DFT results

| Crystal | Symmetry | Case | Functional | Remark | Result |
|---|---|---|---|---|---|
| ZrNbGaC | P3̄m1 | P3m1-ordered, unlike-pair fraction 0% | HSE | - | electronic DOS in a window of about ±0.4 eV centered on the Fermi energy 0.291 states/eV per atom |
| C10H10Cl2CdN6O2 | P-1 | -1.2% biaxial strain in the (001) plane | rVV10 | doubtful | hole effective mass mh* harmonically averaged over directions 2.584 m0 |
| Ir₃Te₄ | R3̄m | (112̄0) biaxial strain, ε = -0.8% | PET-OMat-S (machine-learned potential) | - | volume 24 Å3/atom |
| Na₃SeH | Pm3̄m | - | r²SCAN | - | enthalpy of formation -0.9 eV/atom |
| TaNiGe | P4/nmm | - | GGA-PBEsol | - | enthalpy of formation -0.4 eV/atom |
| PbHfSe₃ | Pm3̄m | - | SevenNet-0 (machine-learned potential) | - | B0 75 GPa |
| NbSeSH | R3m | ε = -4.5% along [112̄0], all other strain components zero | LDA | - | theoretical smallest valence-to-conduction band gap at the same k-point 2.092 eV |
| MnCo₅Sb | P4/mmm | - | MACE-MPA-0 (machine-learned potential) | - | volume 13 Å3/atom |
| Au₄Pd₄Ge | I4/mmm | - | HSE | - | electronic DOS in a window of about ±0.2 eV centered on the Fermi energy 0.286 states/eV per atom |
| ScGe3S6H3 | R3m | - | WC | doubtful: it includes the strain energy of another functional's geometry | enthalpy of formation -0.2 eV/atom |
| Y₃PdNiCuSi₃ | P6̄ | (0001) biaxial strain, ε = -1.2% | MS1 | - | theoretical energy band gap 0.0 eV |
| SrCa₄Mg | P4/mmm | - | GGA-PBEsol | - | electronic DOS in a window of about ±0.2 eV centered on the Fermi energy 1.156 states/eV per atom; G_Hill 7.55 GPa; isotropic Young's modulus in the Voigt–Reuss–Hill (VRH) scheme 19.92 GPa; C11 25.11 GPa; C12 14.70 GPa; C13 16.79 GPa |
| Hf₂SnS₄Te₂ | P3m1 | -2.4% (0001) biaxial strain, out-of-plane dimension fixed | r2SCAN+D3(BJ) | - | electronic DOS in a window of about ±0.2 eV centered on the Fermi energy 0.249 states/eV per atom; strain-induced change in total energy 14.48 meV per atom; average of the two in-plane principal stresses (tension taken as positive) -3.814 GPa |
| KUO₃ | Pm3̄m | - | HSE | - | volume 16 Å3/atom |
| CoPt₆Fe₅ | Cmmm | under 7.5 GPa pressure | SevenNet-0 (machine-learned potential) | - | volume 13 Å3/atom |
| Ta₃Zr₂CN₄ | P3m1 | - | WC | - | electronic DOS in a window of about ±0.2 eV centered on the Fermi energy 0.520 states/eV per atom |